Computed values

1. rhombohedral Ge2Se3 (R-3m), substitutional Sb on the Se site (6-fold site), 1 of 21 replaced: r2SCAN+rVV10 density of states within about 0.4 eV of the Fermi level 0.381 states/eV per atom
2. orthorhombic Ag2CaMg4Sr (Pmm2): MS1 (remark: doubtful: it includes the strain energy of another functional's geometry) energy of mixing from SrCaAg6 and SrCaMg6 in the Pmm2 structure -127.6 meV/atom
3. trigonal Ba3HfO9Sn2 (P-3m1), substitutional Bi on the Sn site, doped with 16.7% bismuth: DFT-HSE06 calculated widest gap near the Fermi level 1.995 eV, calculated gap between filled and empty levels 0.592 eV, net spin moment of the cell 1 μB, largest spin moment on one atom 0.236 μB
4. rhombohedral AgIn3S8Sn2 (R3m), substitutional Te on the S site (next to 1 Ag, 2 In and 1 Sn), 1 of 16 replaced: r2SCAN+rVV10 density of states within about 0.4 eV of the Fermi level 0.089 states/eV per atom
5. orthorhombic FeGeNb (001) (Pnma), film 10.5 angstroms in thickness: PBEsol+SOC calculated band gap 0.0 eV
6. orthorhombic BaO3Ti (C2221), substitutional Co on the Ti site (site 1 of 2), 1 of 6 replaced: DFT-r2SCAN lattice constant a 5.720 Å, lattice constant b 9.908 Å, lattice constant c 13.93 Å, mean distance from the doped site to its 6 nearest neighbours 1.989 Å, change in volume per atom -1.168 %
7. chalcopyrite As2GeZn, substitutional Ga on the Ge site, 1 of 10 replaced: r2SCAN+D3(BJ) calculated widest gap near the Fermi level 0.749 eV, calculated gap between filled and empty levels 0.000 eV [observed: undoped As2GeZn (I-42d): band gap = 1.15 eV]
8. tetragonal Ru3Ti5 (110) (P4/mmm), film 4.3 angstroms in thickness: DFT-r2SCAN calculated band gap 0.0 eV
9. tetragonal Ag3Au4Pd (100) (I4/mmm), film 10.1 angstroms in thickness: vdW-DF-cx density of states within about 0.2 eV of the Fermi level 0.254 states/eV per atom
10. Hg2SrZnO4 (P2/m): MACE-MPA-0+D3(BJ) (machine-learned potential) energy of mixing from HgZnO2 and HgSrO2 in the R-3m structure 77.61 meV/atom
11. Mg3YCu3, (0001) film, about 9 Å thick (on the ordered crystal's own axes), with Cd for the outermost Mg: DFT-PBEsol mean distance to the nearest neighbour 2.609 Å, height between the outermost atoms 6.835 Å, distance from a replaced site to the nearest atom of the rest of the film 2.741 Å
12. trigonal Al8LaMg3 (P3), neutral Al monovacancy (site 1 of 4), 36 atoms per supercell: OFR2 density of states within about 0.4 eV of the Fermi level 0.451 states/eV per atom
13. monoclinic Hf3N8Ti2Zr3 (Cm), neutral Ti monovacancy (site 2 of 2), 48-atom host supercell, chemical potentials taken from the elemental phases: DFT-r2SCAN formation energy 2.2 eV
14. trigonal SSe3TaW (P-3m1), neutral Cu interstitial defect, 36 atoms per supercell: rVV10 density of states within about 0.4 eV of the Fermi level 0.418 states/eV per atom
15. tetragonal Ge4La2RhRu3 (P-4m2): DFT-PBEsol density of states within about 0.4 eV of the Fermi level 0.479 states/eV per atom
16. monoclinic Hf5N2Zr2 (010) (C2/m), film 8.8 angstroms in thickness: r2SCAN+SOC density of states within about 0.2 eV of the Fermi level 0.752 states/eV per atom
17. trigonal CdHgTe3Zn (11-20) (P3m1), film 4.5 angstroms in thickness: DFT-PBEsol electron affinity 3.5 eV
18. monoclinic CLaO (C2/m): DFT-r2SCAN lattice constant a 7.081 Å, lattice constant b 3.997 Å, lattice constant c 7.345 Å, density 5.358 g/cm³, mean distance to the nearest neighbour 2.018 Å, β of the conventional cell 95.52 °
19. hexagonal Co2NiRu (P-6m2): DFT-r2SCAN density of states within about 0.4 eV of the Fermi level 0.991 states/eV per atom, spin polarisation near the Fermi level -26.94 %, largest spin moment on one atom 1.918 μB
20. orthorhombic AlCuNi2 (110) (Pmmm), film 4.1 angstroms in thickness: HSE12s calculated band gap 0.0 eV
21. trigonal ClCrS (P3m1), free-standing 2D crystal, 1-layer slab: DFT-HSE06 (remark: doubtful) electron affinity 4.7 eV
22. tetragonal H6Mg2Sr (P4/mmm), substitutional Au on the Mg site, 1 of 8 replaced: DFT-PBEsol substitution energy 2.4 eV
23. tetragonal Au2BrCs3 (110) (P4/mmm), film 5.9 angstroms in thickness: vdW-DF2 electron affinity 2.2 eV
24. tetragonal FeLaSn3 (100) (I4mm), film 4.7 angstroms in thickness: DFT-PBEsol mean distance to the nearest neighbour 2.719 Å, distance between the film's outermost nuclei 3.058 Å, shortest distance between two atoms 2.557 Å
25. tetragonal Ge2MgRh2Sr (P4mm): DFT-PBEsol density of states within about 0.4 eV of the Fermi level 0.405 states/eV per atom
26. hexagonal Ni3Rh (0001) (P63/mmc), film 6.1 angstroms in thickness: DFT-r2SCAN surface energy 2.0 J/m²
27. orthorhombic Cu2S3Si (Cmc21), substitutional Bi on the Si site, 1 of 6 replaced: r2SCAN+SOC (remark: doubtful: it includes the strain energy of another functional's geometry) substitution energy 2.5 eV
28. MoMnFeAl (F-43m), (110) surface, 8.2 Å film: DFT-PBEsol density of states within about 0.2 eV of the Fermi level 0.768 states/eV per atom, spin polarisation near the Fermi level -44.79 %, largest spin moment on one atom 2.580 μB
29. tetragonal S2Ti (I41/amd), substitutional I on the S site, 1 of 16 replaced: DFT-PBEsol lattice constant a 6.898 Å, lattice constant c 9.720 Å, mean distance from the doped site to its 3 nearest neighbours 2.826 Å, change in volume per atom 3.938 %
30. monoclinic CuH2K (110) (C2/m), film 16.6 angstroms in thickness: MACE-MPA-0 (machine-learned potential) surface energy 0.4 J/m²
31. monoclinic MgS5Se3Zn7 (Cm), neutral S monovacancy (site 5 of 5), 32-atom host supercell, chemical potentials taken from the elemental phases: r2SCAN+D3(BJ) formation energy 4.3 eV
32. Y2Pd6Sb3 (P-62m), (10-10) surface, 13.1 Å film: DFT-r2SCAN (remark: doubtful: the cells may differ in a second way, such as a distortion that only some of them made, so their differences needn't come from the stated change) work function 4.0 eV